## YPt$_2$(100) on a BeS(100) substrate
r²SCAN+rVV10 results
smallest cross-interface atomic separation: 2.14 angstrom
interfacial dipole: -0.74 eV

## P4/mmm FePt(101) on Cmc21 Si2N2O(110)
r²SCAN+rVV10 results
smallest cross-interface atomic separation: 1.95 angstrom
interfacial dipole: -0.48 eV